Calculated properties

The reaction O-Ti(OEt)3* + H2O → O-Ti(OH)(OEt)2* + EtOH (co-reactant's ligand exchange; following O-H* + Ti(OEt)4 → O-Ti(OEt)3* + EtOH; the grafted Ti is bonded to one O of the surface) on α-cristobalite SiO2(101) surface with 4.9 single silanol groups/nm² (cell area 1.63 nm²) was studied in r2SCAN+rVV10, where its TS bond length of the new Ti-O bond equals 2.08 angstrom, its H-O distance at the transition state (a bond that the reaction forms, shorter of two) equals 1.18 Å, its H-O distance at the transition state (a bond that the reaction forms, longer of two) equals 1.47 Å, its interatomic O-H distance at the TS for the shorter of two bonds that break equals 1.03 angstrom, its transition-state O-H bond length, longer of the two bonds broken equals 1.23 angstrom and its saddle-point distance R(Ti···O) of the bond broken in the reaction equals 2.08 angstrom.